Simulation summary

[optB86b-vdW] MoTeS in P-3m1, trigonal: calculated density = 6.50 g/cm^3, decomposition energy (negative if stable) = 77 meV atom⁻¹, density of states at the Fermi energy = 0.06 per eV per atom
[r2SCAN] Mn-Os compound MnOs3 in P63/mmc, hexagonal: calculated density = 19.08 g/cm^3, decomposition energy (negative if stable) = 88 meV atom⁻¹, E_coh per atom = 6.80 eV per atom, density of states at the Fermi energy = 0.89 per eV per atom
[r2SCAN] BaTaS3 (barium tantalum sulfide) in P63/mmc, hexagonal: calculated density = 5.82 g/cm^3, decomposition energy (negative if stable) = 14 meV atom⁻¹, E_coh per atom = 5.53 eV per atom, density of states at the Fermi energy = 0.23 per eV per atom; vs experiment: density 5.8 g/cm³ (hexagonal, BaVS3 type)
[PBEsol] Y-Zn compound Y2Zn17 in R-3m, rhombohedral: calculated density = 7.43 g/cm^3, decomposition energy (negative if stable) = -12 meV atom⁻¹, density of states at the Fermi energy = 0.22 per eV per atom